* Y2NiP (space group Amm2, no. 38): r2SCAN (remark: metallic, and in good metals electrons carry most of the heat) electronic heat conductivity λe at room temperature by the Wiedemann–Franz–Lorenz law 12 W m-1 K-1, Pugh's ratio B/G 1.70, longitudinal sound velocity 5.53 km s⁻¹, transverse sound velocity 3.18 km s⁻¹, average sound velocity 3.53 km s⁻¹, T_Debye 385 K, minimum lattice thermal conductivity κ_min 0.89 W m-1 K-1